DFT results

WC predicts that Ta2Se3 in P21/m ((001)-plane biaxial strain: +3%) has a density of states within about 0.2 eV of the Fermi level of 0.440 states/eV per atom.
HSE06 hybrid DFT gives In3GaN3Sb in P3m1 (same cell size and shape as In3AlN3Sb) a density of states within about 0.2 eV of the Fermi level of 0.134 states/eV per atom.